Crystal & Symmetry & Method & Remark & Calculated electronic band gap [eV] \\
\hline
Ni₄Ir₂Pt₃ & C2/m & DFT-r2SCAN & - & 0.0 \\
DyCuS₂ & Pnma & DFT-HSE06 & 4f levels left out & 2.6 \\
C7H13Br3OTe & P-1 & r2SCAN+rVV10 & - & 2.9 \\
VNiGa & I4mm & DFT-HSE06 & - & 0.0 \\